DFT results

orthorhombic CuGaSrZn$_{2}$ [Imm2] | GGA-PBEsol | heat of formation -0.23 eV per atom
Ti3Zn2Ga [P4/mmm] | RPA@r2SCAN | heat of formation -0.30 eV per atom
orthorhombic Nb$_{4}$Pt [Fmmm] | HSE | heat of formation -0.27 eV per atom
orthorhombic HfN$_{2}$Sn$_{3}$Zr$_{4}$ [Fmmm] | DFT-LDA (remark: doubtful: it includes the strain energy of another functional's geometry) | heat of formation -0.63 eV per atom
orthorhombic Mg$_{2}$O$_{4}$Pd [Cmmm] | MACE-MPA-0 (machine-learned potential) | heat of formation -1.91 eV per atom
orthorhombic Al$_{6}$NbPt$_{3}$Ta$_{2}$ [Cmmm] | GGA-PBEsol | heat of formation -0.61 eV per atom
ZnYScAl [F-43m] | DFT-LDA | heat of formation -0.41 eV per atom
TiNiCo5 [P4/mmm] | WC (remark: doubtful: it includes the strain energy of another functional's geometry) | heat of formation 0.23 eV per atom
trigonal CaSr$_{2}$Te$_{3}$ [P-3m1] | HSE | heat of formation -1.91 eV per atom
SnSi2P3 [P1] | DFT-LDA (remark: doubtful: it includes the strain energy of another functional's geometry) | heat of formation -0.04 eV per atom
trigonal BiCaI$_{6}$K [P312] | r²SCAN | heat of formation -1.39 eV per atom
tetragonal ScTi$_{5}$W$_{2}$Zn$_{4}$ [I4/mmm] | r2SCAN+D3(BJ) | heat of formation -0.21 eV per atom
orthorhombic Hf$_{2}$NTi [Immm] | DFT-LDA | heat of formation -1.16 eV per atom
orthorhombic BiNb$_{3}$Ta$_{2}$ [Amm2] | HSE | heat of formation 0.03 eV per atom
tetragonal CaPdTe [I4$_{1}$md] | rSCAN (remark: doubtful: it includes the strain energy of another functional's geometry) | heat of formation -1.12 eV per atom
monoclinic P$_{2}$S$_{4}$TiZr$_{3}$ [Pm] | r2SCAN+D3(BJ) | heat of formation -1.65 eV per atom
trigonal Hf$_{4}$S$_{9}$TeZr [P3m1] | DFT-LDA (remark: doubtful: it includes the strain energy of another functional's geometry) | heat of formation -1.60 eV per atom
tetragonal Cu$_{2}$Mo [I4/mmm] | BEEF-vdW | heat of formation 0.19 eV per atom
rhombohedral B$_{6}$NbW$_{2}$ [R-3m] | PET-MAD-S 1.6 (machine-learned potential) | heat of formation -0.32 eV per atom
La4Se3O4 [Amm2] | OFR2 | heat of formation -3.02 eV per atom
BaCaMgAu2 [I-4m2] | LDA+SOC (remark: doubtful: it includes the strain energy of another functional's geometry) | heat of formation -0.60 eV per atom
tetragonal BiNbO$_{6}$Pb$_{2}$ [P4/mmm] | HSE | heat of formation -1.36 eV per atom
tetragonal AgAlGa$_{4}$Se$_{8}$ [P-42m] | r²SCAN | heat of formation -0.70 eV per atom
tetragonal Ag$_{2}$BGaO$_{4}$ [I-4] | r²SCAN | heat of formation -1.48 eV per atom
orthorhombic CuPdRhTi [Pmmm] | PET-OMAD-S (machine-learned potential) | heat of formation -0.57 eV per atom
tetragonal HgS$_{2}$Zn [I-42d] | PET-OMAD-S (machine-learned potential) | heat of formation -0.50 eV per atom
monoclinic Al$_{2}$Pd$_{2}$Sc [C2/m] | HSE | heat of formation -0.95 eV per atom
hexagonal AlBiHNa [P6$_{3}$mc] | PET-OMat-S (machine-learned potential) | heat of formation -0.15 eV per atom
BaSbO3 [R3] | r2SCAN+D4 | heat of formation -2.13 eV per atom
tetragonal AgNiP [I4/mmm] | HSE (remark: doubtful: it includes the strain energy of another functional's geometry) | heat of formation -0.16 eV per atom
tetragonal LaPd$_{2}$Y [P4/mmm] | GGA-PBEsol | heat of formation -0.77 eV per atom
tetragonal PdTiZr [P4/mmm] | HSE | heat of formation -0.52 eV per atom